At the hybrid DFT (HSE06) level, Zn<sub>C</sub> in diamond (C) (charge 0, spin 1, about C2v symmetry, nucleus: C with 4 C at 1.49 to 1.56 Å, 1.49 Å from the atom with the most spin, mean of 4 alike) shows an A<sub>iso</sub>(¹³C) of -7.80 MHz, an axial component b of the carbon-13 hyperfine tensor (A∥ = a + 2b) of 1.14 MHz, a net unpaired spin inside the atomic Voronoi polyhedron of 0.006 electrons, a N<sub>s</sub>↑ − N<sub>s</sub>↓ in the atom's PAW sphere of -0.002 electrons and a local p-channel spin population (PAW-sphere projection) of -0.003 electrons.

According to PBEsol on HSE06 geometries, Au<sub>i</sub> in 4H-SiC (4H polytype, charge 0, spin 1/2, about C1 symmetry, nucleus: C with 4 Si at 1.88 to 1.91 Å, 2.78 Å from the atom with the most spin) (remark: this charge is never the stable one) has an A<sub>iso</sub>(¹³C) of 14.7 MHz, an axial component b of the carbon-13 hyperfine tensor (A∥ = a + 2b) of 2.79 MHz and a net unpaired spin inside the atomic Voronoi polyhedron of 0.036 electrons.